Computed values

Pt, +0.75% (111) biaxial strain
functional: HSE06
calculated band gap: 0.00 eV
experiment: unstrained Pt (Fm-3m): band gap 0 eV (a metal, no gap)

trigonal TiPt2O6 [P-31m]
functional: r2SCAN
cell volume per atom: 10.6 Å^3/atom

tetragonal ZrTi4C5 [I4/m]
functional: MS-PBEl
density of states within about 0.2 eV of the Fermi energy: 0.133 states/eV per atom

monoclinic ZnH4O2Br2 [C2/m]
functional: AFQMC
cohesive energy: 3.178 eV/atom

YZrCu2Ge2 [P-6m2]
functional: r2SCAN
calculated band gap: 0.00 eV

IrAgCuGa [F-43m]
functional: AM05
calculated band gap: 0.00 eV

Ca2CuSi [Fm-3m], on the lattice of Ca2AgSi
functional: r2SCAN
nearest-neighbor distance averaged over all atoms: 3.133 Å
avg. NN distance at the Cu site (8 neighbors): 3.133 Å

tetragonal HfAu5Al4 [P4/mmm]
functional: optB88-vdW
remark: doubtful: it includes the strain energy of another functional's geometry
formation energy from the elements: -0.35 eV/atom